formula, symmetry, system, theory, remark, result
orthorhombic NiSi, Pnma, +0.75% uniaxial strain along [010], DFT-PBEsol, -, mean density of states in a window of roughly ±0.2 eV centred on EF 0.257 states/eV per atom; ΔE vs. the undeformed cell 0.249 meV per atom; uniaxial stress σ (positive in tension) 0.992 GPa
orthorhombic WNbC2, Amm2, -, AM05, -, mean density of states in a window of roughly ±0.2 eV centred on EF 0.619 states/eV per atom
orthorhombic WPt, Pmma, -, DFT-HSE06, -, mean density of states in a window of roughly ±0.2 eV centred on EF 0.399 states/eV per atom; mean Fermi velocity ⟨vF⟩ 5.683 10⁵ m/s; G_Hill 171.8 GPa; Hill-averaged Young's modulus 439.5 GPa; Voigt-Reuss-Hill Poisson ratio ν_VRH 0.280; vL (polycrystal) 5.191 km s⁻¹
rhombohedral MgGePAs, R3m, -, DFT-PBEsol, -, mean density of states in a window of roughly ±0.2 eV centred on EF 0.120 states/eV per atom; G_Hill 20.35 GPa; Hill-averaged Young's modulus 54.31 GPa; single-crystal elastic constant C11 88.23 GPa; single-crystal elastic constant C12 47.30 GPa; single-crystal elastic constant C13 31.23 GPa
cubic Mo3Pb, Pm-3n, on the lattice of Mo3Sn, DFT (LDA), -, mean density of states in a window of roughly ±0.2 eV centred on EF 0.613 states/eV per atom
cubic MgHfIr2, Fm-3m, -, DFT-PBEsol, -, mean density of states in a window of roughly ±0.2 eV centred on EF 0.091 states/eV per atom; G_Hill 103.5 GPa; Hill-averaged Young's modulus 266.1 GPa; single-crystal elastic constant C11 317.9 GPa; single-crystal elastic constant C12 150.3 GPa; single-crystal elastic constant C44 119.3 GPa
hexagonal TiCu2, P6/mmm, -, DFT (LDA), -, mean density of states in a window of roughly ±0.2 eV centred on EF 0.705 states/eV per atom; mean Fermi velocity ⟨vF⟩ 4.123 10⁵ m/s
TaFe2Rh, I4/mmm, -, DFT-r2SCAN, -, mean density of states in a window of roughly ±0.2 eV centred on EF 0.519 states/eV per atom; mean Fermi velocity ⟨vF⟩ 4.082 10⁵ m/s; degree of spin polarisation around EF -56.99 %; G_Hill 40.57 GPa; Hill-averaged Young's modulus 114.2 GPa; single-crystal elastic constant C11 273.7 GPa
orthorhombic Sc4As3Se, Cmmm, -, DFT-PBEsol, -, mean density of states in a window of roughly ±0.2 eV centred on EF 0.241 states/eV per atom
monoclinic Ga2AlN2Sb, Cm, -, vdW-DF3-opt2, -, mean density of states in a window of roughly ±0.2 eV centred on EF 0.217 states/eV per atom
tetragonal MnFe2Pd3, P4/mmm, -, DFT-PBEsol, not the ground state, mean density of states in a window of roughly ±0.2 eV centred on EF 0.680 states/eV per atom; degree of spin polarisation around EF -56.92 %; G_Hill 80.08 GPa; Hill-averaged Young's modulus 209.3 GPa; single-crystal elastic constant C11 310.8 GPa; single-crystal elastic constant C12 71.85 GPa
monoclinic Au3CuAg2, C2/m, -, PBEsol+D3(BJ), -, mean density of states in a window of roughly ±0.2 eV centred on EF 0.267 states/eV per atom
orthorhombic Cd3Ag, Cmmm, -, DFT (LDA), -, mean density of states in a window of roughly ±0.2 eV centred on EF 0.276 states/eV per atom; mean Fermi velocity ⟨vF⟩ 11.19 10⁵ m/s
hexagonal Ta2WVP4, P-6m2, -, vdW-DF2, -, mean density of states in a window of roughly ±0.2 eV centred on EF 0.416 states/eV per atom
RuAl2, Fm-3m, -, vdW-DF-C09, -, mean density of states in a window of roughly ±0.2 eV centred on EF 0.423 states/eV per atom; mean Fermi velocity ⟨vF⟩ 7.482 10⁵ m/s
Ta4W, R-3m, -, HSE03, -, mean density of states in a window of roughly ±0.2 eV centred on EF 0.918 states/eV per atom
rhombohedral Lu2AsBi, R-3m, +1.2% biaxial strain in the (0001) plane, DFT-PBEsol, -, mean density of states in a window of roughly ±0.2 eV centred on EF 0.181 states/eV per atom; mean Fermi velocity ⟨vF⟩ 7.096 10⁵ m/s; ΔE vs. the undeformed cell 2.393 meV per atom; average of the two in-plane principal stresses (tension taken as positive) 1.297 GPa
tetragonal In2Ga3As4Bi, I-4m2, -, DFT-PBEsol, -, mean density of states in a window of roughly ±0.2 eV centred on EF 0.099 states/eV per atom
Co4Al3Ge, P4/mmm, -2% biaxial strain in the (001) plane, DFT-PBEsol, -, mean density of states in a window of roughly ±0.2 eV centred on EF 0.508 states/eV per atom; degree of spin polarisation around EF 9.54 %; largest atomic spin magnetic moment 0.507 μB; ΔE vs. the undeformed cell 7.560 meV per atom; average of the two in-plane principal stresses (tension taken as positive) -5.400 GPa
trigonal ZrTaSeTe3, P3m1, +1% biaxial strain in the (0001) plane, DFT (LDA), -, mean density of states in a window of roughly ±0.2 eV centred on EF 0.535 states/eV per atom; ΔE vs. the undeformed cell 1.761 meV per atom; average of the two in-plane principal stresses (tension taken as positive) 1.049 GPa
trigonal NbReS3Se, P3m1, -, r²SCAN+D3(BJ)+SOC, -, mean density of states in a window of roughly ±0.2 eV centred on EF 0.689 states/eV per atom
Ti4SbN2S, P-6m2, -, DFT-r2SCAN, -, mean density of states in a window of roughly ±0.2 eV centred on EF 0.475 states/eV per atom
tetragonal In3Ir2Ag, P4/mmm, -, PBEsol+SOC, -, mean density of states in a window of roughly ±0.2 eV centred on EF 0.392 states/eV per atom
orthorhombic IrRh2Al4, Cmmm, -, mBEEF, -, mean density of states in a window of roughly ±0.2 eV centred on EF 0.360 states/eV per atom
tetragonal Ru2CuAl3, P4/mmm, -, rMS-RPBEl, -, mean density of states in a window of roughly ±0.2 eV centred on EF 0.330 states/eV per atom
trigonal MnSeF, P3m1, -, rVV10, -, mean density of states in a window of roughly ±0.2 eV centred on EF 0.375 states/eV per atom; mean Fermi velocity ⟨vF⟩ 2.817 10⁵ m/s; degree of spin polarisation around EF 99.74 %; G_Hill 9.90 GPa; Hill-averaged Young's modulus 27.27 GPa; single-crystal elastic constant C11 83.84 GPa
Au6LiAg, Cmmm, +0.75% uniaxial strain along [010], DFT-r2SCAN, -, mean density of states in a window of roughly ±0.2 eV centred on EF 0.272 states/eV per atom; ΔE vs. the undeformed cell 0.192 meV per atom; uniaxial stress σ (positive in tension) 0.366 GPa
hexagonal Zr4N2TeSe, P-6m2, -, DFT-PBEsol, -, mean density of states in a window of roughly ±0.2 eV centred on EF 0.422 states/eV per atom; G_Hill 91.40 GPa; Hill-averaged Young's modulus 230.3 GPa; single-crystal elastic constant C11 257.6 GPa; single-crystal elastic constant C12 87.19 GPa; single-crystal elastic constant C13 117.4 GPa
tetragonal Sr2BaAl, P4mm, -, HISS, -, mean density of states in a window of roughly ±0.2 eV centred on EF 0.597 states/eV per atom; mean Fermi velocity ⟨vF⟩ 3.572 10⁵ m/s; G_Hill 11.50 GPa; Hill-averaged Young's modulus 27.70 GPa; single-crystal elastic constant C11 32.92 GPa; single-crystal elastic constant C12 5.96 GPa
CaPdRhP2, I-4m2, on the lattice of CaPdNiP2, DFT-PBEsol, -, "mean density of states in a window of roughly ±0.2 eV centred on EF 0.477 states/eV per atom; free-carrier plasma energy averaged over all directions 3.966 eV; ab-plane unscreened plasma frequency 3.017 eV; ωp ∥ c 5.383 eV; directionally averaged resistivity–mean free path product 17.42 10⁻¹⁶ Ω m²; bulk resistivity × MFP, basal plane 26.73 10⁻¹⁶ Ω m²"
tetragonal Ba2MnZn2As2O2, I4/mmm, -, r²SCAN+SOC, -, mean density of states in a window of roughly ±0.2 eV centred on EF 0.052 states/eV per atom; largest atomic spin magnetic moment 4.370 μB; maximum absolute site-resolved orbital moment m_orb 0.003 μB
tetragonal HfAu6Ga, P4/mmm, -, DFT-PBEsol, -, mean density of states in a window of roughly ±0.2 eV centred on EF 0.422 states/eV per atom; G_Hill 15.51 GPa; Hill-averaged Young's modulus 44.97 GPa; single-crystal elastic constant C11 160.5 GPa; single-crystal elastic constant C12 145.2 GPa; single-crystal elastic constant C13 144.3 GPa